Simulation summary

* decomposition of chemisorbed or physisorbed CH2NH2 to surface-bound CHNH2 and H on Al/Co-terminated CoAl(110): harmonic transition-state theory on r2SCAN+rVV10//rev-vdW-DF2 (remark: the same calculation in rev-vdW-DF2 missed its lab check on barriers; the slab's lower magnetic state isn't used) log10 of the forward rate coefficient in s⁻¹ at 200 °C 11.6, log10 of the forward rate coefficient in s⁻¹ at 300 °C 11.9, log10 of the forward rate coefficient in s⁻¹ at 400 °C 12.2, log10 of the backward rate constant in site⁻¹ s⁻¹ at 300 °C and unit coverages 6.9
* SiH2I2(ads) → SiH2I(ads) + I(ads) on Ni-terminated δ-Ni2Si(100) (axes b < a < c): harmonic transition-state theory on optB88-vdW//rev-vdW-DF2 (remark: the same calculation in rev-vdW-DF2 missed its lab check on barriers; an adsorbate has partly split; it probably has a faster way to split) log10 of the forward rate coefficient in s⁻¹ at 200 °C 9.6, log10 of the forward rate coefficient in s⁻¹ at 300 °C 10.1, log10 of the forward rate coefficient in s⁻¹ at 400 °C 10.4
* CH2CC* → CH2* + C2* on Mo(111): harmonic transition-state theory on rev-vdW-DF2 (remark: this method missed its lab check on barriers) log10 of the forward rate coefficient in s⁻¹ at 200 °C 4.7, log10 of the forward rate coefficient in s⁻¹ at 300 °C 6.2, log10 of the forward rate coefficient in s⁻¹ at 400 °C 7.2, log10 of the backward rate constant in site⁻¹ s⁻¹ at 300 °C and unit coverages 4.6
* dissociation of adsorbed CH3CH2CH2CH2 into adsorbed CH3CH2CH2CH and H on Ru(0001): harmonic transition-state theory on r2SCAN+rVV10//rev-vdW-DF2 (remark: the same calculation in rev-vdW-DF2 missed its lab check on barriers) log10 of the forward rate coefficient in s⁻¹ at 200 °C 11.8, log10 of the forward rate coefficient in s⁻¹ at 300 °C 12.0, log10 of the forward rate coefficient in s⁻¹ at 400 °C 12.1, log10 of the backward rate constant in site⁻¹ s⁻¹ at 300 °C and unit coverages 7.3